Calculations on L12 Pd3Fe ((001)-plane biaxial strain: -1.2%) with PET-OMat-S (machine-learned potential) yield an E_strained − E_unstrained of 2.377 meV per atom and an average in-plane stress (σ_xx + σ_yy)/2 (tensile > 0) of -2.176 GPa.

Calculations on NbS2Cl2 (C2/m) (-0.8% uniaxial strain along [100]) with r2SCAN+D3(BJ) yield an E_strained − E_unstrained of 0.361 meV per atom and a longitudinal stress in uniaxial tension (+) or compression (−) of -0.551 GPa.

Calculations on TiRu3O8 (#71) ((001)-plane biaxial strain: +0.8%) with GFN1-xTB (tight binding) yield an E_strained − E_unstrained of 1.645 meV per atom and an average in-plane stress (σ_xx + σ_yy)/2 (tensile > 0) of 2.940 GPa.

With DFT (PBEsol), we obtain for wurtzite GaSb (#186) (uniaxial [11-20] strain of -0.5%) an E_strained − E_unstrained of 0.197 meV per atom and a longitudinal stress in uniaxial tension (+) or compression (−) of -0.414 GPa.

With DFT-LDA, we obtain for TiSiO4 (#187) (uniaxial [1-100] strain of +1%) an E_strained − E_unstrained of 0.509 meV per atom and a longitudinal stress in uniaxial tension (+) or compression (−) of 0.795 GPa.

With AM05, we obtain for Sr2HfSnO6 (#12) (+2% biaxial strain in (001), no Poisson relaxation) an E_strained − E_unstrained of 11.21 meV per atom and an average in-plane stress (σ_xx + σ_yy)/2 (tensile > 0) of 6.764 GPa.

Calculations on AlB4N5 (#160) ((10-10)-plane biaxial strain: +1%) with PET-MAD-S 1.6 (machine-learned potential) yield an E_strained − E_unstrained of 3.464 meV per atom and an average in-plane stress (σ_xx + σ_yy)/2 (tensile > 0) of 7.948 GPa.

With DFT (PBEsol), we obtain for AlYO3 (P3m1) (+1% biaxial strain in the (0001) plane) an E_strained − E_unstrained of 2.196 meV per atom and an average in-plane stress (σ_xx + σ_yy)/2 (tensile > 0) of 2.816 GPa.

Calculations on ordered In0.5Ga1.5O3 (#146) (uniaxial [0001] strain of +0.75%) with DFT (PBEsol) yield an E_strained − E_unstrained of 0.295 meV per atom and a longitudinal stress in uniaxial tension (+) or compression (−) of 1.755 GPa.

With PET-MAD-S 1.6 (machine-learned potential), we obtain for Nb6AlSiC4 (#187) (under +4.5% shear between [11-20] and [1-100]) an E_strained − E_unstrained of 8.379 meV per atom and a shear stress τ of 4.606 GPa.

With DFT (PBE), we obtain for Li2CoRhO4 (#12) (-1.5% biaxial strain in (100), no Poisson relaxation) an E_strained − E_unstrained of 5.440 meV per atom and an average in-plane stress (σ_xx + σ_yy)/2 (tensile > 0) of -6.372 GPa.

With DFT (PBEsol), we obtain for Ca3GeS (#74) (under uniaxial strain of -4.5% in the [010] direction, other dimensions fixed) an E_strained − E_unstrained of 12.11 meV per atom and a longitudinal stress in uniaxial tension (+) or compression (−) of -3.344 GPa.

Calculations on ordered Ge0.5Si0.5O2 (#14) (uniaxial [010] strain of -0.5%) with rigid-ion Morse (force field) yield an E_strained − E_unstrained of 0.257 meV per atom and a longitudinal stress in uniaxial tension (+) or compression (−) of -1.823 GPa.

With PET-OMat-S (machine-learned potential), we obtain for Ta2NbCN2 (Pm) (+3% biaxial strain in the (100) plane) an E_strained − E_unstrained of 36.10 meV per atom and an average in-plane stress (σ_xx + σ_yy)/2 (tensile > 0) of 14.92 GPa.

Calculations on LiAlSn2O6 (#146) (+2.4% biaxial strain in (0001), no Poisson relaxation) with SevenNet-l3i5 (machine-learned potential) yield an E_strained − E_unstrained of 14.03 meV per atom and an average in-plane stress (σ_xx + σ_yy)/2 (tensile > 0) of 8.190 GPa.

Calculations on TiNb2TaC4 (#10) (under uniaxial strain of +3.6% in the [010] direction, other dimensions fixed) with PET-MAD-S 1.6 (machine-learned potential) yield an E_strained − E_unstrained of 18.32 meV per atom and a longitudinal stress in uniaxial tension (+) or compression (−) of 14.85 GPa.